hexagonal Ta3Se4 (tantalum selenide) (P6_3/m, hexagonal) by r²SCAN → equilibrium crystal shape (ECS) elongation 1.32, flatness of the minimum-surface-energy crystal shape 1, percentage area of the main crystallographic form in the equilibrium habit 47 %, weighted surface energy γ̄ (Wulff shape) 0.68 J m-2, formation energy at a particle size of 5 nm -0.721 eV per atom, ECS sphericity 0.93
monoclinic K2Rh3Te6 (potassium rhodium telluride) (C2/m, monoclinic) by r2SCAN+rVV10 → equilibrium crystal shape (ECS) elongation 1, flatness of the minimum-surface-energy crystal shape 1.54, percentage area of the main crystallographic form in the equilibrium habit 32 %, weighted surface energy γ̄ (Wulff shape) 0.47 J m-2, formation energy at a particle size of 5 nm -0.512 eV per atom, ECS sphericity 0.88
orthorhombic Os6Y2Sr2NaSi6 (Amm2, orthorhombic) by r²SCAN (remark: with most of the surface rearranged) → equilibrium crystal shape (ECS) elongation 1, flatness of the minimum-surface-energy crystal shape 8.83, percentage area of the main crystallographic form in the equilibrium habit 82 %, weighted surface energy γ̄ (Wulff shape) 0.45 J m-2, ECS sphericity 0.48
B2 NiMn (Pm-3m, cubic) by r²SCAN → equilibrium crystal shape (ECS) elongation 1, flatness of the minimum-surface-energy crystal shape 1, weighted surface energy γ̄ (Wulff shape) 2.11 J m-2, formation energy at a particle size of 5 nm -0.087 eV per atom, ECS sphericity 0.96
cubic Ti3ON3 (I-43m, cubic) by r²SCAN → equilibrium crystal shape (ECS) elongation 1, flatness of the minimum-surface-energy crystal shape 1, percentage area of the main crystallographic form in the equilibrium habit 75 %, weighted surface energy γ̄ (Wulff shape) 1.16 J m-2, formation energy at a particle size of 5 nm -1.970 eV per atom, ECS sphericity 0.88
Rb2Lu2Ti3O10 (Pbca) by r²SCAN → equilibrium crystal shape (ECS) elongation 1.11, flatness of the minimum-surface-energy crystal shape 8.24, percentage area of the main crystallographic form in the equilibrium habit 81 %, weighted surface energy γ̄ (Wulff shape) 0.29 J m-2
Ti9Si12Se2S (Pmmn) by r²SCAN → equilibrium crystal shape (ECS) elongation 1.08, flatness of the minimum-surface-energy crystal shape 5.21, percentage area of the main crystallographic form in the equilibrium habit 72 %, weighted surface energy γ̄ (Wulff shape) 0.61 J m-2, formation energy at a particle size of 5 nm -0.645 eV per atom, ECS sphericity 0.60
orthorhombic MgYLa2O5Cl (Pcca, orthorhombic) by r2SCAN+rVV10 → equilibrium crystal shape (ECS) elongation 1, flatness of the minimum-surface-energy crystal shape 3.2, percentage area of the main crystallographic form in the equilibrium habit 61 %, weighted surface energy γ̄ (Wulff shape) 0.65 J m-2, formation energy at a particle size of 5 nm -3.370 eV per atom, ECS sphericity 0.73
Hg2Tl7 (P-3m1) by r2SCAN+rVV10 → equilibrium crystal shape (ECS) elongation 1, flatness of the minimum-surface-energy crystal shape 1.03, weighted surface energy γ̄ (Wulff shape) 0.50 J m-2, formation energy at a particle size of 5 nm 0.105 eV per atom, ECS sphericity 0.97, area fraction of {0001} facets in the Wulff shape 1 %
clinopyroxene MnCaSi2O6 by r2SCAN+U → equilibrium crystal shape (ECS) elongation 1.19, flatness of the minimum-surface-energy crystal shape 1.16, percentage area of the main crystallographic form in the equilibrium habit 54 %, weighted surface energy γ̄ (Wulff shape) 0.95 J m-2, formation energy at a particle size of 5 nm -2.948 eV per atom, ECS sphericity 0.88
monoclinic MgSeO3·2H2O (P2_1/c, monoclinic) by r²SCAN → equilibrium crystal shape (ECS) elongation 1.43, flatness of the minimum-surface-energy crystal shape 1.25, percentage area of the main crystallographic form in the equilibrium habit 60 %, weighted surface energy γ̄ (Wulff shape) 0.35 J m-2, formation energy at a particle size of 5 nm -1.367 eV per atom, ECS sphericity 0.83
orthorhombic Al6Ga3CdHg3Pd3Ir8 (Pmm2, orthorhombic) by r²SCAN → equilibrium crystal shape (ECS) elongation 1, flatness of the minimum-surface-energy crystal shape 3.95, formation energy at a particle size of 5 nm -0.574 eV per atom
Hf3Zr7TlC9Sb (P3m1) by r²SCAN → equilibrium crystal shape (ECS) elongation 1, flatness of the minimum-surface-energy crystal shape 19.42, percentage area of the main crystallographic form in the equilibrium habit 91 %, weighted surface energy γ̄ (Wulff shape) 0.40 J m-2
tetragonal intermetallic BaLaPd2 (P4/mmm, tetragonal) by r²SCAN → equilibrium crystal shape (ECS) elongation 1, flatness of the minimum-surface-energy crystal shape 1.12, percentage area of the main crystallographic form in the equilibrium habit 27 %, weighted surface energy γ̄ (Wulff shape) 0.69 J m-2, formation energy at a particle size of 5 nm -0.553 eV per atom, ECS sphericity 0.95
Sc2Nb2AlC2Cl (R-3m) by r²SCAN → equilibrium crystal shape (ECS) elongation 1, percentage area of the main crystallographic form in the equilibrium habit 97 %, area fraction of {0001} facets in the Wulff shape 97 %
trigonal Zr4Hf4RbCsN10 (P-3m1, trigonal) by r²SCAN → equilibrium crystal shape (ECS) elongation 1, flatness of the minimum-surface-energy crystal shape 8.92, percentage area of the main crystallographic form in the equilibrium habit 78 %, weighted surface energy γ̄ (Wulff shape) 0.29 J m-2, ECS sphericity 0.44
Sr4IrO6 (R-3c) by r²SCAN → equilibrium crystal shape (ECS) elongation 1.5, flatness of the minimum-surface-energy crystal shape 1, percentage area of the main crystallographic form in the equilibrium habit 50 %, weighted surface energy γ̄ (Wulff shape) 1.05 J m-2, formation energy at a particle size of 5 nm -2.376 eV per atom, ECS sphericity 0.93
monoclinic CsNb4O10 (cesium niobium oxide) (P2_1/c, monoclinic) by r²SCAN → equilibrium crystal shape (ECS) elongation 1.09, flatness of the minimum-surface-energy crystal shape 3.91, percentage area of the main crystallographic form in the equilibrium habit 64 %, weighted surface energy γ̄ (Wulff shape) 0.32 J m-2, formation energy at a particle size of 5 nm -2.756 eV per atom
monoclinic KSc21Te32 (potassium scandium telluride) (P2/m, monoclinic) by r2SCAN+rVV10 → equilibrium crystal shape (ECS) elongation 1.06, flatness of the minimum-surface-energy crystal shape 1.19, percentage area of the main crystallographic form in the equilibrium habit 36 %, weighted surface energy γ̄ (Wulff shape) 0.51 J m-2, formation energy at a particle size of 5 nm -1.289 eV per atom, ECS sphericity 0.89
hexagonal KSc12Mg12B42 (potassium scandium magnesium boride) (P6/mmm, hexagonal) by r2SCAN+rVV10 → equilibrium crystal shape (ECS) elongation 1, flatness of the minimum-surface-energy crystal shape 6.5, percentage area of the main crystallographic form in the equilibrium habit 78 %, weighted surface energy γ̄ (Wulff shape) 0.78 J m-2, formation energy at a particle size of 5 nm -0.415 eV per atom, ECS sphericity 0.55
Hf3NbCo8 (R3m) by r²SCAN → equilibrium crystal shape (ECS) elongation 1, flatness of the minimum-surface-energy crystal shape 1, weighted surface energy γ̄ (Wulff shape) 2.57 J m-2, formation energy at a particle size of 5 nm 0.059 eV per atom, ECS sphericity 0.98
SiN2 (Pa-3) by r2SCAN+rVV10 → equilibrium crystal shape (ECS) elongation 1, flatness of the minimum-surface-energy crystal shape 1, weighted surface energy γ̄ (Wulff shape) 2.92 J m-2, formation energy at a particle size of 5 nm -0.538 eV per atom
orthorhombic Ca3DyS4 (calcium dysprosium sulfide) (Pmmm, orthorhombic) by r²SCAN → equilibrium crystal shape (ECS) elongation 1.01, flatness of the minimum-surface-energy crystal shape 1.01, weighted surface energy γ̄ (Wulff shape) 0.58 J m-2, formation energy at a particle size of 5 nm -2.278 eV per atom, ECS sphericity 0.81
Zr4GaC3 (P63/mmc) by r²SCAN → equilibrium crystal shape (ECS) elongation 1.13, flatness of the minimum-surface-energy crystal shape 1, percentage area of the main crystallographic form in the equilibrium habit 56 %, weighted surface energy γ̄ (Wulff shape) 2.08 J m-2, formation energy at a particle size of 5 nm -0.684 eV per atom, ECS sphericity 0.91
monoclinic Cs3Nb9Sb7 (cesium niobium antimonide) (C2/m, monoclinic) by r2SCAN+rVV10 (remark: with most of the surface rearranged) → equilibrium crystal shape (ECS) elongation 1.12, flatness of the minimum-surface-energy crystal shape 6.84, percentage area of the main crystallographic form in the equilibrium habit 79 %, weighted surface energy γ̄ (Wulff shape) 0.30 J m-2, formation energy at a particle size of 5 nm -0.254 eV per atom, ECS sphericity 0.52
RbKLi2Mn4As4 (P4/nmm) by r²SCAN → equilibrium crystal shape (ECS) elongation 1, percentage area of the main crystallographic form in the equilibrium habit 82 %
rhombohedral Zr2Ti2N3 (zirconium titanium nitride) (R-3m, rhombohedral) by r²SCAN → equilibrium crystal shape (ECS) elongation 1.06, flatness of the minimum-surface-energy crystal shape 1, percentage area of the main crystallographic form in the equilibrium habit 91 %, weighted surface energy γ̄ (Wulff shape) 1.70 J m-2, formation energy at a particle size of 5 nm -1.506 eV per atom, ECS sphericity 0.83
orthorhombic Y6Ge4SiTe (Pmmn, orthorhombic) by r²SCAN → equilibrium crystal shape (ECS) elongation 1.08, flatness of the minimum-surface-energy crystal shape 3.9, percentage area of the main crystallographic form in the equilibrium habit 65 %, weighted surface energy γ̄ (Wulff shape) 0.44 J m-2, formation energy at a particle size of 5 nm -0.941 eV per atom, ECS sphericity 0.65
rhombohedral Zr4MoC5 (zirconium molybdenum carbide) (R-3m, rhombohedral) by r²SCAN → equilibrium crystal shape (ECS) elongation 1, flatness of the minimum-surface-energy crystal shape 1, percentage area of the main crystallographic form in the equilibrium habit 100 %, weighted surface energy γ̄ (Wulff shape) 1.47 J m-2, formation energy at a particle size of 5 nm -0.614 eV per atom, ECS sphericity 0.81
LuO(OH) (P21/m) by r²SCAN → equilibrium crystal shape (ECS) elongation 1.19, flatness of the minimum-surface-energy crystal shape 1.96, percentage area of the main crystallographic form in the equilibrium habit 37 %, weighted surface energy γ̄ (Wulff shape) 0.64 J m-2, formation energy at a particle size of 5 nm -2.778 eV per atom, ECS sphericity 0.82
tetragonal CsPd2AlGe (cesium palladium aluminum germanide) (I4/mmm, tetragonal) by r2SCAN+rVV10 → equilibrium crystal shape (ECS) elongation 1, flatness of the minimum-surface-energy crystal shape 6.03, percentage area of the main crystallographic form in the equilibrium habit 74 %, weighted surface energy γ̄ (Wulff shape) 0.28 J m-2, formation energy at a particle size of 5 nm -0.463 eV per atom, ECS sphericity 0.57
cubic LiTcO4 (lithium technetium oxide) (F-43m, cubic) by r²SCAN → equilibrium crystal shape (ECS) elongation 1, flatness of the minimum-surface-energy crystal shape 1, percentage area of the main crystallographic form in the equilibrium habit 66 %, weighted surface energy γ̄ (Wulff shape) 0.14 J m-2, formation energy at a particle size of 5 nm -1.737 eV per atom, ECS sphericity 0.90